Computed values

## TiHfSi$_2$O$_8$ [Immm]
HSE03 results
calculated E$_g$ (direct): 2.703 eV